First-principles data

| Compound | Space group | System | Theory | dNN(Ge) at the dislocation core, q = +1 [Å] | q_Löwdin(Ge) at the dislocation core, defect charge q = +1 [e] | Distance from the dislocation core center to the most stable site, q = +1 [Å] | Excess Voronoi cell volume in the defect-free core at its preferred segregation site (charge state +1) [%] |
|---|---|---|---|---|---|---|---|
| InP | F-43m, no. 216 | Ge_In at the P core of the 30° Shockley partial dislocation, Burgers vector 1/6⟨112⟩, line along ⟨110⟩, glide plane (111), core structure: glide set, with its core atoms paired along the line, one defect per 16.7 Å of line | r2SCAN | 2.33 | 0.35 | 6.5 | -2.6 |